DFT results

Within r2SCAN with semicore states, an O atom (bonded to 2 In and 1 Ga at 1.91 to 2.16 Å) in amorphous phase of In-Ga-Zn-O with 1:4:1 cation stoichiometry (melt-quench model no. 4, without defects) (remark: such values missed their lab check; a learned potential made the glass) is found to have a NQCC C_Q for ¹⁷O of 3.67 MHz. An O atom (neighbours Ga at 1.83 Å (which has 4 O), Ga at 1.91 Å (4 O), Zn at 1.99 Å (4 O); 2.49 Å from the defect) at interstitial H (charge -1; as H on metal; nearest metals Ga at 1.6 Å, Ga at 2.3 Å, Ga at 2.8 Å, Ga at 2.9 Å and Zn at 3.0 Å) in amorphous Ga-Zn-O with Ga:Zn = 5:1 was studied in HSE06 on r2SCAN geometries (remark: such values missed their lab check; a learned potential made the glass; usually not the lowest form at this charge), where its NQCC C_Q for ¹⁷O equals 6.28 MHz and its asymmetry parameter η of the electric field gradient tensor equals 0.73.